cleavage of iodine from surface-bound SiFI2, with SiFI and I both staying adsorbed, on Mo3Si(110) terminated by silicon by RPBE//rev-vdW-DF2 -> activation barrier from the adsorbed reactant 0.25 eV